monoclinic HfO2, fluorine–titanium defect pair (F_O–Ti_Hf)
functional: HSE06
binding energy (positive if they attract) (Fermi level at the host's own trapped hole's level): -0.08 eV
binding energy (positive if they attract) (Fermi level at mid-gap): 0.12 eV
binding energy (positive if they attract) (Fermi level at the conduction band's bottom): 0.74 eV
binding energy (positive if they attract) (between neutral defects): 2.35 eV

4H-SiC, boron–phosphorus defect pair (B_Si–P_C)
functional: HSE06
remark: B_Si–P_C(0) can rearrange into a lower defect
binding energy (positive if they attract) (B_Si(-1) + P_C(+1) → B_Si–P_C(0)): 1.65 eV

α-quartz SiO2, aluminum–magnesium defect pair (Al_Si–Mg_Si)
functional: PBE0
remark: the host may rearrange around Al_Si–Mg_Si(0); the host may rearrange around Mg_Si(0)
binding energy (positive if they attract) (Al_Si(0) + Mg_Si(0) → Al_Si–Mg_Si(0)): 1.99 eV

ZnO, magnesium–sulfur defect pair (Mg_Zn–S_O)
functional: PBE0
binding energy (positive if they attract) (Mg_Zn(0) + S_O(0) → Mg_Zn–S_O(0)): -0.30 eV

θ-Al2O3 in #12, silicon–vacancy defect pair (Si_Al–V_Al)
functional: PBE0
remark: the host may rearrange around Si_Al–v_Al(-1)
binding energy (positive if they attract) (Si_Al(+1) + v_Al(-2) → Si_Al–v_Al(-1)): 1.03 eV

wurtzite AlN in P63mc, Ga on Al's site next to Ti on Al's site
functional: r²SCAN
binding energy (positive if they attract) (Ga_Al(0) + Ti_Al(+1) → Ga_Al–Ti_Al(+1)): 0.02 eV
binding energy (positive if they attract) (Ga_Al(0) + Ti_Al(0) → Ga_Al–Ti_Al(0)): 0.00 eV
binding energy (positive if they attract) (Ga_Al(0) + Ti_Al(-1) → Ga_Al–Ti_Al(-1)): -0.03 eV

monoclinic Ga2O3, calcium–vacancy defect pair (Ca_Ga–V_Ga)
functional: HSE06
remark: Ca_Ga–v_Ga(-4) may not be converged; Ca_Ga–v_Ga can rearrange into a lower defect; v_Ga can rearrange into a lower defect
binding energy (positive if they attract) (Fermi level at the conduction band's bottom): -0.60 eV

cubic C in #227, aluminum–carbon defect pair (Al_C–C_i)
functional: HSE06
remark: the host may rearrange around Al_C–C_i(-3)
binding energy (positive if they attract) (Fermi level at the conduction band's bottom): 2.26 eV

monoclinic ZrO2 in P21/c, Sr on Zr's site next to interstitial F
functional: HSE06
remark: Sr_Zr–F_i(0) can rearrange into a lower defect; the host may rearrange around Sr_Zr–F_i(0); Sr_Zr–F_i can rearrange into a lower defect; the host may rearrange around Sr_Zr(0); the host may rearrange around F_i(0); F_i can rearrange into a lower defect
binding energy (positive if they attract) (between neutral defects): 1.67 eV

Si, antimony–chlorine defect pair (Sb_Si–Cl_i)
functional: HSE06
binding energy (positive if they attract) (Sb_Si(+1) + Cl_i(0) + e⁻ → Sb_Si–Cl_i(0)): 0.49 eV

β-Si3N4, carbon–germanium defect pair (C_Si–Ge_Si)
functional: r²SCAN
remark: the host may rearrange around C_Si–Ge_Si(-4); some electrons of C_Si–Ge_Si(-4) may be the host's own; C_Si–Ge_Si(-4) may not be converged
binding energy (positive if they attract) (C_Si(-2) + Ge_Si(-2) → C_Si–Ge_Si(-4)): -0.44 eV

GaN, phosphorus–nitrogen defect pair (P_N–N_i)
functional: HSE06
binding energy (positive if they attract) (Fermi level at mid-gap): 0.09 eV
binding energy (positive if they attract) (Fermi level at the conduction band's bottom): 0.04 eV
binding energy (positive if they attract) (between neutral defects): 0.28 eV

anatase TiO2, aluminum–fluorine defect pair (Al_Ti–F_O)
functional: r²SCAN
binding energy (positive if they attract) (Al_Ti(0) + F_O(+1) → Al_Ti–F_O(+1)): 0.11 eV
binding energy (positive if they attract) (Al_Ti(-1) + F_O(+1) → Al_Ti–F_O(0)): 0.23 eV